Computed values

## P(CH₃)₃* → P(CH₃)₂* + CH₃* on Cu(111)
rev-vdW-DF2 results
remark: not checked against measurements
energy of reaction with all species adsorbed separately: 0.85 eV

## clean W(110), reaction Mo(CO)6 → Mo(CO)5* + CO* at a full inhibitor layer of butylamine (bound by BuNH2 → C4H10N* + ½ H2; 6.1 per nm²), less one molecule per cell,, 1.48 nm² cell
rev-vdW-DF2//r2SCAN+rVV10 results
remark: not checked against measurements; the inhibitors move aside, over an unknown barrier
reaction energy before product desorption, relative to the separated reactants: -0.56 eV

## Si0.5Ge0.5(100)-(2×1), with one F on each dimer atom, etch step (*Ge)2SiF2 → the surface without it + SiF2(g) (SiF2 leaving; once the site has reacted with 1 F2), at a site where one Si atom starts bonded to F at 1.58, F at 1.59, Ge at 2.37, Ge at 2.37 Å, 1.22 nm² cell
rev-vdW-DF2//r2SCAN+rVV10 results
remark: r2SCAN+rVV10 missed its lab check on desorption; one random arrangement of the alloy
reaction energy to the separated products: 2.04 eV

## loss of one H atom from adsorbed CH₃CC to the Co(0001) surface, leaving CH₂CC* and H*
optB88-vdW//rev-vdW-DF2 results
remark: not checked against measurements
energy of reaction with all species adsorbed separately: 0.32 eV